Al4NP2As (Pmm2, orthorhombic)
functional: PBEsol
remark: doubtful
mean electronic relative permittivity: 9.048
long-wavelength refractive index (mean over directions): 3.008

Ta3Ti4Nb2 (P-3m1, trigonal)
functional: r2SCAN
density of states within about 0.2 eV of the Fermi level: 1.725 states/eV per atom

Lu6Se5 (C2/m)
functional: PBEsol
mean distance from the Lu site to its 5 nearest neighbours: 2.770 Å

KP3O8 (C2/m)
functional: MACE-MPA-0 (machine-learned potential)
remark: without LO-TO splitting
top optical phonon: 1214 cm-1